r2SCAN meta-GGA run on wurtzite GaN (P63mc), Al on Ga's site next to a vacancy of Ga, charge -2, C1 symmetry, local vibrational mode: the 4th highest of 5 found about its light atoms, in a phonon gap finished: mode kinetic energy fraction on the defect Al = 0.52, normalized kinetic energy distribution (KED) weight in the mode for a neighboring N atom 1.90 Å away from the defect's Al = 0.08, squared amplitude of the normalized mass-weighted eigenvector on a Ga atom close to the defect = 0.08, normalized kinetic energy distribution (KED) weight in the mode for a neighboring N atom 1.92 Å away from the defect's Al = 0.03, inclination to the c axis of the motion of the aluminum atom in the defect = 81 deg
r2SCAN meta-GGA run on beta-carborundum, C–B defect pair (C_{Si}–B_{Si}), 3C polytype, charge 0, Cs symmetry, local vibrational mode: the 4th highest of 6, mostly of atoms other than the defect's C and B, in a phonon gap finished: fraction of the mode's kinetic energy on one C atom 1.68 Å from the defect C (larger fraction of 2 such atoms) = 0.31, E_kin(atom)/E_kin(mode) for C at 1.68 Å from the defect C (smaller ratio of 2 such atoms) = 0.13, fractional contribution to the mode kinetic energy from one C neighbor 1.69 Å from the defect's C = 0.08, mode kinetic energy fraction on the defect C = 0.05, largest single-atom fractional contribution to the mode kinetic energy among the 3 C neighbors 1.65 Å away from the B of the defect = 0.04, kinetic energy fraction of the mode localized on the 2nd largest contributor of the 3 C neighbors at 1.65 Å from the defect B = 0.04